Task: estimate the r²SCAN+rVV10 result for a 6-layer MoS2 film with stacking AbA BcB CaC BcB CaC AbA, lettered from the bottom (site order: bottom to top, uppercase = anion) (remark: not checked against measurements).
Answer: contribution of layer 5 from the bottom to the conduction band minimum 0.00 % and contribution of layer 6 from the bottom to the conduction band minimum 0.00 %